Simulation summary

transition-state theory on optB88-vdW//r2SCAN+rVV10 gives the reaction O-H* + HfCp2Me2 → O-Hf(C5H5)2Me* + CH4 (HfCp2Me2 = bis(cyclopentadienyl)dimethylhafnium) on amorphous Al2O3 surface bearing 7.2 OH groups per nm² (1.11 nm² periodic slab, gas held at 10 Pa) (remark: r2SCAN+rVV10 missed its lab check on sticking probabilities; includes a surface proton's move; one patch of a glass that a learned potential made; the slab has a lower form) an Arrhenius activation energy referenced to the adsorbed state at 250 °C of 0.13 eV and a log10(k/s⁻¹) from the adsorbed state at 250 °C of 11.8.
GGA-PBEsol gives tetragonal P42/nmc Hf0.5Zr0.5O2 with Ga and Ta substituting 12.5% and 12.5% of the cations, respectively (σ = 0, single SQS configuration, Hf12Zr12Ga4Ta4O64) (remark: not checked against measurements; the tetragonal cell is distorted, and is tetragonal only on average; the cell is held, and may deform if free) a tr(ε_∞)/3 of 5.34.